Computed values

BiTi₂ (I4/mmm, tetragonal)
functional: DFT (r2SCAN)
magnetic moment: 0.00 μB/atom

B₃Ga₂O₂₀P₅ (C2, monoclinic)
functional: G0W0 with the Bethe-Salpeter equation (from r2SCAN)
remark: estimated for the indirect exciton, with the direct one at 8.33 eV
calculated optical energy gap from BSE on top of G0W0: 8.21 eV